formula  system  functional  remark  isotropic ¹H hyperfine coupling [MHz]  principal ¹H hyperfine value (smallest in size) [MHz]  principal ¹H hyperfine value (middle in size) [MHz]  principal ¹H hyperfine value (largest in size) [MHz]
amorphous InGaZnO4 cooled from the melt at 3 K/ps  H atom (neighbours Zn at 1.70 Å (which has 4 O), In at 1.82 Å (4 O); nearest O at 2.44 and 2.82 Å) at an O vacancy holding one H (charge 0; as H on metal; the missing O was bonded to 2 In, 1 Ga and 1 Zn; nearest metals In at 1.6 Å, Ga at 2.3 Å, Zn at 2.3 Å, In at 2.4 Å and Ga at 3.4 Å)  LAK on r2SCAN geometries  not checked against measurements; a learned potential made the glass; it may ionize in a larger cell; this form is never the stable one in HSE06  106  101  102  115
amorphous GaZnO_x (Ga/Zn = 1/1)  H atom (neighbours Zn at 1.77 Å (which has 3 O), Zn at 1.87 Å (4 O); nearest O at 2.51 and 2.60 Å) with the most spin in its sphere at interstitial H (charge 0; as H on metal; nearest metals Zn at 1.8 Å, Zn at 1.9 Å, Zn at 3.0 Å, Ga at 3.2 Å and Zn at 3.3 Å)  DFT-r2SCAN  a learned potential made the glass; the structure isn't a minimum in HSE06; this form is never the stable one in HSE06  733  732  733  736